{"formula": "amorphous InGaZnO4 (cooled at 3 K/ps)", "case": "Ga atom (bonded to 5 O; 3.63 Å from the defect) at an O vacancy (charge 0; the missing O was bonded to 2 Ga and 1 Zn; nearest metals Zn at 1.4 Å, Ga at 1.6 Å, Ga at 2.6 Å, Ga at 3.2 Å and Zn at 3.5 Å)", "xc": "LAK on r2SCAN geometries", "remark": "such values missed their lab check; a learned potential made the glass", "gallium-71 quadrupolar coupling C_Q [MHz]": -12.6}
{"formula": "amorphous Ga2O3 (a-Ga2O3)", "case": "Ga atom (with a share of the trapped electrons; neighbours O at 1.84, 1.89 and 1.93 Å; nearest metal Ga at 2.49 Å; 1.61 Å from the defect) at an O vacancy (charge 0; the missing O was bonded to 3 Ga; nearest metals Ga at 1.6 Å, Ga at 1.6 Å, Ga at 3.0 Å, Ga at 3.1 Å and Ga at 3.8 Å)", "xc": "LAK on r2SCAN geometries", "remark": "such values missed their lab check; a learned potential made the glass", "gallium-71 quadrupolar coupling C_Q [MHz]": 18.4, "ηQ": 0.79}
{"formula": "amorphous In-Ga-Zn oxide (In:Ga:Zn = 1:3:2)", "case": "Ga atom (bonded to 4 O at 1.82 to 1.90 Å) (the lower in coupling of 2 such), defect-free, quenched sample 1", "xc": "r2SCAN with semicore states", "remark": "such values missed their lab check; a learned potential made the glass", "gallium-71 quadrupolar coupling C_Q [MHz]": -17.4}